Simulation summary

Crystal	Space group	System	Functional	Remark	Result
gas-phase oxidative addition MoCp(CO)(NO) + HBr → MoHCpBr(CO)(NO)	-	-	PBE0-D3(BJ)//ωB97X-D3(BJ) (ωB97X-V for some structures)	the same calculation in ωB97M-V missed its lab check on transition metals' reaction enthalpies; the path may end in a higher isomer of the product	ΔrH(298 K) -181.6 kJ/mol
6-cation-layer free-standing (100) slab of α-PbO2-structured TiO2 (Pbcn)	-	top and bottom surfaces each with 1 H2O added per 27 Å², Miller indices of the 4.5 × 5.5 × 4.9 Å cell	one-shot HSE06 on r2SCAN+rVV10 orbitals and geometries	not checked against measurements; sensitive to the arrangement of H; one-shot gaps come out too wide in this compound; the k-mesh can miss a band edge	mean electron affinity of the two faces 3.46 eV; calculated bandgap (counting any surface states) 4.6 eV
Mo3Si	Pm-3n, No. 223	rhodium dopant on a molybdenum site	RPBE on r2SCAN geometries	not checked against measurements	defect formation energy of dissolved Rh, chemical potentials fixed by bulk Rh and bulk Mo 0.63 eV
MgZnO2 (Pmc2₁) containing 6.6×10²⁰ cm⁻³ Zr dopants on Mg sites (Zr occupancy of 3.12% of the Mg sites)	-	ordered alloy, neutral dopants in a periodic supercell, undoped r2SCAN lattice parameters, without SOC	r2SCAN	not checked against measurements	doped-to-undoped band velocity ratio at the Fermi surface, corrected for supercell band folding 1; unfolded spectral weight at the Fermi level 96 %; relative Zr weight in the band's Fermi-surface states 0.9 %; percentage contribution of the replaced atom to the undoped band at the Fermi level 0.3 %
c-HfO2 (100) slab in vacuum (Fm-3m, 6 cation layers)	-	H2O coverage of 1 per 25 Å² on each side	LDA on r2SCAN+rVV10 geometries	not checked against measurements; the film left that phase as it relaxed, and what it became depends on the search; sensitive to the arrangement of H	absolute vacuum-level difference between the two surfaces 0.00 eV
α-Al2O3	-	pair made of a carbon dopant on an aluminum site and a calcium dopant on an aluminum site, charge +1, spin 1/2, about C1 symmetry, nucleus: Al with 6 O at 1.83 to 1.97 Å, 1.83 Å from the atom with the most spin	DD-PBE0 on HSE06 geometries	a lower, rearranged state exists; the isotropic part lacks core polarization	a_iso(²⁷Al) -28.2 MHz; ²⁷Al anisotropic hyperfine constant b (A∥ = a + 2b) 1.00 MHz
non-crystalline Ga2O3	-	O atom (bonded to 3 Ga; 3.14 Å from the defect) at an O vacancy holding two H (charge +2; as one H on metal and a hydroxyl; the missing O was bonded to 3 Ga; nearest metals Ga at 1.8 Å, Ga at 1.8 Å, Ga at 2.3 Å, Ga at 2.9 Å and Ga at 3.3 Å)	r2SCAN	such values missed their lab check; a learned potential made the glass	¹⁷O C_Q 4.50 MHz; asymmetry parameter η of the electric field gradient tensor 0.57
the aqueous equilibrium [MoO(OH)3(H2O)] + C6H6O2 ⇌ [MoO(C6H4O2)(OH)(H2O)] + 2 H2O	-	ligand, in any protonation state: catecholate	LC-ωPBE-D3(BJ)/SMD//B3LYP-D4 with no outer waters	not checked against measurements, and ωB97M-V/SMD's mean absolute error on binding constants is 9.3 log units	common logarithm of the reaction equilibrium constant at 25 °C 5.4
Al2SbAs	P-4m2, No. 115	tin dopant on an antimony site, alloy with ordered site occupancies	r2SCAN+rVV10 with HSE06 band edges	spin-orbit coupling matters here, and is left out; this method missed its lab check	charge-state transition level (0/−) referenced to the VBM 0.63 eV; charge-state transition level (0/−) under the CBM 0.71 eV
aqueous cleavage of the Si-O bond of Si(OH)3-OSO2OH (a cluster model of SiO2 in sulfuric acid) by H2PO4⁻	-	plus 3 explicit H2O, etchant conc. 1 M, proceeding associatively	ωB97M-V/SMD//B3LYP-D4	this method missed its lab check; the change with temperature is unreliable	Gibbs energy of activation at 80 °C taken as the largest increase from the reactants or any preceding minimum 29.3 kJ/mol; per-bond log10 TST rate (rate in s⁻¹) for 1 M etchant at T = 80 °C 8.5; Gibbs energy of activation at 160 °C taken as the largest increase from the reactants or any preceding minimum 32.5 kJ/mol; per-bond log10 TST rate (rate in s⁻¹) for 1 M etchant at T = 160 °C 9.0
an O dangling bond (backed by one Si) with added F near the interface of SiO2 on Si(001) (model 3)	-	5.4 Å into the amorphous SiO2 from interface 1	HSE06	one site in one model; the site was built around H, so may be tight; a lower structure may be missing; the passivant doesn't stay bonded at the defect; the defect moves or rebonds away from this site; not checked against measurements	reaction energy ΔE for passivation with a reservoir of F2 molecules (Fermi level in the middle of the silicon band gap, negative when exothermic) -1.56 eV; energy of the passivation reaction consuming HF and liberating 1/2 H2, for a Fermi level in the middle of the Si gap (negative values exothermic) 1.35 eV
one O atom on free-standing graphene with a divacancy whose 4 rim atoms each carry one H	-	at its deepest site	r2SCAN+rVV10	a lower state that displaces an atom of the sheet isn't counted	distance d from the membrane midplane 0.52 angstrom; QTAIM charge of O -1.05 e; local moment of O in the PAW sphere 0.03 μ_B; nearest-neighbor distance from guest O to sheet C 1.45 angstrom; maximum atomic displacement in the sheet 1.42 angstrom; total m_spin 2 μ_B
reaction Ir(hfac)(a) + O(a) → Ir(CF3C(O)CC(CF3)O)(a) + OH(a) on Ir(100)	-	hfac: hexafluoroacetylacetonate	rev-vdW-DF2	this method puts whole depositions too far uphill	reaction energy E_rxn, non-interacting separate adsorbates -0.35 eV
O interstitial adjacent to the As-terminated In0.5Ga0.5As(001)/Al2O3 interface	-	0.2 Å into the In0.5Ga0.5As from interface 1, the upper As-terminated (001) face of In0.5Ga0.5As against Al2O3, bonded to 1 Al + 1 As at charge +2, bonded to 1 Al + 1 As at charge 0	TASK	one site in one model; one charge is only metastable; includes a wider rearrangement of the stack; the same calculation in HSE06 missed its lab check	Et − Ev (+2/+1), In0.5Ga0.5As -0.13 eV; Et − Ev (+2/0), In0.5Ga0.5As -0.16 eV; Et − Ev (+1/0), In0.5Ga0.5As -0.19 eV
reactant complex of the gas-phase ligand exchange Rh(acac)(cod) + AlCl3 → Rh(cod)Cl + Al(acac)Cl2	-	singlet; acac: acetylacetonate, cod: 1,5-cyclooctadiene	r2SCAN-D4//ωB97X-D3(BJ)	not checked against measurements	enthalpy change from the free reactants at 298 K -139.5 kJ/mol
gas-phase protolysis WH2Cp2 + HN(CH3)2 → WH(N(CH3)2)Cp2 + H2	-	-	PBE0-D3(BJ)//ωB97X-D3(BJ)	the same calculation in ωB97M-V missed its lab check on transition metals' reaction enthalpies	ΔrH(298 K) 43.5 kJ/mol
SiO2 on the {0001} faces of 4H-SiC	-	Si atom (bonded to 1 O at 1.64 Å, 2 C at 1.90 to 1.98 Å and 1 Si at 2.40 Å; 1.9 Å from the defect's centre; 0.6 Å into the 4H-SiC from the interface at the Si face (0001) of 4H-SiC) at a C vacancy (charge -2; 1.3 Å into the 4H-SiC from the interface at the Si face (0001) of 4H-SiC) in a stack	r2SCAN ΔSCF on HSE06 geometries	atoms' shifts narrowly missed their lab check; one small model of the interface; the frozen core made Si's shifts 12% too large in test molecules	Si 2p chemical shift relative to the same atom in the absence of the defect -1.99 eV
P21/c-phase ZrO2 with 6.25% of the cation sites taken by La and 3.12% of the anion sites taken by Cl	-	unstressed, disorder represented by a single Zr30La2O62Cl2 quasirandom cell	LDA	not checked against measurements	average high-frequency dielectric constant ε∞ 5.38
unsupported 8-cation-layer Hf0.5Zr0.5O2 (101) slab cleaved from the centrosymmetric orthorhombic Pbcn phase	-	orientation given in the axes of a 4.9 × 5.7 × 5.2 Å cell, Hf planes alternating with Zr planes, 2 H2O per surface, in-plane cell area 41 Å²	LDA on r2SCAN+rVV10 geometries	not checked against measurements; it may have no barrier to the lower form; only metastable	energy measured from the monoclinic (P21/c) bulk and a reservoir of free H2O at 0 K 248.0 meV per cation
InGaZnO4 (R3m) with B on 11.1% of the Zn sites (1.4×10²¹ cm⁻³)	-	crystal with Ga and Zn in separate layers, periodic array of neutral dopants, at the undoped r2SCAN lattice, site symmetry m, no spin-orbit coupling	HSE06 on r2SCAN geometries	not checked against measurements; another form is close in energy, and other methods may prefer it	scattering potential of the dopant for conduction electrons (product of cell volume and r.m.s. matrix element, wave vector change 0.73 Å⁻¹, 1.51 eV from the band edge) 16 eV Å³
monoclinic (P21/c) HfO2 with Y on 12.5% of the cation sites and compensating vacancies on 3.12% of the O sites, with the dopants filling adjacent cation planes in turn, normal to the polar phase's b axis	-	stress-free, Hf28Y4O62 cell	r2SCAN	-	mean static dielectric constant at fixed strain 17.5; smallest eigenvalue of the static εr tensor at zero strain change 15.1; intermediate principal static dielectric constant at constant strain 18.4; largest principal static dielectric constant at fixed strain 18.9
polar Pca2₁ ZrO2 containing Ga on 6.25% of cation sites together with compensating O-site vacancies on 1.56% of O sites	-	Zr30Ga2O63 SQS supercell, one configuration, matched to the polar phase's (111) plane at -1% biaxial strain, own lowest-energy orientation	r2SCAN	not checked against measurements; the best-oriented polar phase is strongly distorted	shortest axis of the pseudocubic unit cell 5.057 angstrom; median of the three pseudocubic lattice parameters 5.084 angstrom; longest pseudocubic lattice constant 5.273 angstrom
c-Si	-	pair made of substitutional tin and substitutional tellurium, charge +1, spin 1/2, about C3v symmetry, nucleus: Si with 4 Si at 2.35 to 2.36 Å, 3.62 Å from the atom with the most spin, mean of 6 alike	HSE06	probably depends on the cell's size	spin-up minus spin-down electron count in the atom's Voronoi cell 0.010 electrons; l = 0 projected spin population in the atom's PAW sphere 0.001 electrons; d-orbital spin population in the atom's PAW sphere 0.001 electrons
Sn(OH)3–OSn(OH)3 + H3O⁺(aq) (Sn–O acid hydrolysis, SnO2 cluster model)	-	extra explicit H2O: 6, etchant: 1 mol/L, reaction type: hydrolysis	ωB97M-V/SMD//B3LYP-D4	this method missed its lab check; includes the metal's uptake of water; the metal may hold too few waters; forms with a further bridge, which can be much lower, were left out	ΔEel(separated reactants → reactant complex) -219.8 kJ/mol; electronic energy of the transition state relative to the separated reactants (Sn-O breaks and 2 H transfers) -152.6 kJ/mol; electronic energy of the post-reaction complex with respect to the separated reactants -179.7 kJ/mol
α-cristobalite SiO2(101) with 4.9 single silanols per nm²	-	etch step (*O)SiF(CH3)2 + HF(g) + H2O(g) → *OH + H2O(g) + SiF2(CH3)2(g) (HF breaking the last Si-O back bond, with H2O as the proton's relay), 1.63 nm² cell	transition-state theory on HSE06-D3(BJ)//r2SCAN+rVV10 with a CCSD(T) cluster correction	r2SCAN+rVV10 missed its lab check on barriers; the products lie above the transition state	log₁₀ of the surface reaction rate constant k (s⁻¹) from the adsorbed state at 25 °C -4.2; log₁₀ of the surface reaction rate constant k (s⁻¹) from the adsorbed state at 250 °C 2.7; log₁₀ of the surface reaction rate constant k (s⁻¹) from the adsorbed state at 600 °C 6.4
wurtzite AlN	P63mc	Ge on Al's site next to Ti on Al's site, in its lowest form at each charge	HSE06	not checked against measurements	relaxation volume at charge +1, Fermi level at the top of the valence band 5.2 Å³; relaxation volume for q = +1, EF at the CBM 12.2 Å³; strain derivative of the defect formation energy, dE_f/dε, for biaxial tension in the (001) plane, q = +1, EF at the VBM -38 meV/%; lowest slope of formation energy vs. tensile strain among defect orientations, uniaxial stress along [100], charge +1, Fermi level at the valence band maximum -26 meV/%; max. dE_f/dε over orientations (uniaxial stress ∥ [100], tensile ε > 0, q = +1, EF = E_VBM) -8 meV/%
orthorhombic Sb2Se3	Pnma	interstitial N	r2SCAN+rVV10	-	QTAIM charge of the N atom with the defect in the +3 charge state -1.05 e; QTAIM charge of the N atom with the defect in the -1 charge state -1.32 e; QTAIM charge of the N atom with the defect in the -3 charge state -1.56 e
CoAl	Pm-3m, No. 221	biaxial tension, εxx = εyy, σzz = 0, z ⊥ (110)	PBEsol	not checked against measurements	ideal biaxial tensile strength σid (first peak in true stress) 24.2 GPa; in-plane equibiaxial strain ΔL/L0 at the stress peak 12 %
zinc-blende SiGe	F-43m, No. 216	palladium dopant on a silicon site, an ordered alloy, charge -2, atom: Si with 4 Ge at 2.35 to 2.41 Å, 4.0 Å from the defect	r2SCAN ΔSCF	such values missed their lab check; the ground state's spin is unsure; one k-point can split like atoms by about 0.3 eV; the frozen core may make Si's shifts 10 to 20% too large	Si 2p core-level binding energy shift from the defect-free crystal -0.70 eV; initial-state contribution to the Si 2p core-level shift relative to the perfect crystal -0.68 eV; final-state term of the Si 2p CLS (referenced to the defect-free bulk) -0.02 eV
monoclinic ZrO2	-	pair made of a lanthanum dopant on a zirconium site and a vacant oxygen site, charge 0, spin 1/2, on the O site with 3 Zr at a mean 2.09 Å, about C1 symmetry, nucleus: Zr with 6 O at 2.07 to 2.17 Å, 3.6 Å from the atom with the most spin	HSE06	hardly checked against measurements for such a metal; the orbital term is left out, and may be large; the isotropic part lacks core polarization	axial hyperfine parameter b of ⁹¹Zr (defined by A∥ = a + 2b) -12.9 MHz
VSi2	P6_222, No. 180	interstitial boron diffusion, along [001], the fastest diffusion direction	RPBE + harmonic transition-state theory on rescaled r2SCAN geometries and vibrations	not checked against measurements; most of the impurity would be trapped at vacancies, so a measured diffusivity would be lower; reaching this path from the most stable site may cost more	log₁₀[D(100 °C)/(m² s⁻¹)] -34.9; log₁₀[D(400 °C)/(m² s⁻¹)] -21.9; log₁₀[D(800 °C)/(m² s⁻¹)] -15.8; effective activation energy of diffusivity, −kB d(ln D)/d(1/T), at 400 °C 2.16 eV; log₁₀ of the diffusivity prefactor in m²/s at 400 °C -5.7
initially bare Mo(110), then modified (added F: 4.8 per nm²)	-	recoil ejection of MoF from the surface, kick along the outward normal to the group MoF as a whole with ligands that it shared with its neighbours, which has 10 Mo-Mo, 1 Mo-F and 2 F-Mo bonds to the surface and whose Mo lies 1.37 Å below the highest atom, 0.84 nm² cell at 0 K	r2SCAN	-	average Mo-Mo bond length to the surface before the kick 2.91 angstrom; length of the Mo-F bond anchoring it to the surface prior to recoil 2.33 angstrom; mean length of its F-Mo bonds to the surface before the kick 2.22 angstrom; pre-kick Mo-F bond length in the group 2.30 angstrom; group Bader charge q_Bader before recoil -0.38 e; Bader charge on the kicked Mo atom before the kick 0.34 e